Q: What does r2SCAN+rVV10 give for RbScGeS4 (P21/m)?
A: The E_hull is 39 meV per atom, the cohesive energy Ec is 4.40 eV per atom and the mass density is 3.19 g cm⁻³.

Task: estimate the DFT-r2SCAN result for LiPrSn2 (Cmcm).
Answer: mean atoms-in-molecules (AIM) charge on Li 0.83 e, mean atoms-in-molecules (AIM) charge on Pr 1.42 e and mean atoms-in-molecules (AIM) charge on Sn -1.12 e